DFT results

Q: What does HSEsol+SOC give for the (110) surface of LaYPdCu (F-43m) (5.0 Å film)?
A: The average DOS within approximately ±0.2 eV of the Fermi level is 0.649 states/eV per atom.

Q: What does DFT-HSE06 give for Bi substituting for Mg in orthorhombic MgLaNO (Pca2$_1$) (1 in 8)?
A: The computed largest energy gap near the Fermi level is 1.985 eV and the computed energy of the lowest unoccupied state relative to the highest occupied state is 0.000 eV.

Task: estimate the DFT (LDA) result for a (100)-oriented tetragonal HfCoSi surface (P4/nmm) (11.1 Å film).
Answer: average DOS within approximately ±0.2 eV of the Fermi level 0.731 states/eV per atom

Task: estimate the DFT-r2SCAN result for a (100)-oriented monoclinic Pb$_4$S$_2$SeTe surface (C2/m) (14.0 Å film).
Answer: surface energy 0.39 J/m²